Calculated properties

TlNpBr4 (thallium neptunium bromide) (#15) was studied in r2SCAN+rVV10, where its number of 6s electrons per thallium atom in filled states equals 2.0, its occupied Tl 6s band center relative to the valence band maximum equals -4.55 eV, its number of 6p electrons per thallium atom in filled states equals 0.8, its number of 6d electrons per neptunium atom in filled states equals 1.7, its number of 5f electrons per neptunium atom in filled states equals 4.2 and its occupied Np 5f band center relative to the valence band maximum equals -0.38 eV.
SrNiPu2N4 (strontium nickel plutonium nitride) (#63) was studied in r2SCAN, where its Ni NQCC (absolute value) equals 20.9 MHz and its position of the highest-frequency peak in the nickel NQR spectrum equals 10.8 MHz.